Calculated properties

HSE predicts that Cd2PbS2Te (space group I-4m2) has a volume of 32.0 Å³/atom.

DFT-LDA gives half-Heusler ZrIrAs a volume of 18.4 Å³/atom.

HSE predicts that Nb5VIn2 (space group I4/mmm) has a volume of 18.2 Å³/atom.

r²SCAN predicts that NiAlH6 (space group R-3, no. 148) has a volume of 7.8 Å³/atom.

r²SCAN+rVV10 gives Ni2Ge (space group P6_3/mmc, no. 194) a volume of 11.4 Å³/atom.

HISS+SOC gives ordered AlP0.2As0.8 (space group Imm2, no. 44) a volume of 22.2 Å³/atom.

GGA-PBEsol predicts that RbMgBiCl6 (space group P312, no. 149) has a volume of 31.8 Å³/atom.

GGA-PBEsol predicts that MgWS4 (space group P2/c) has a volume of 20.0 Å³/atom.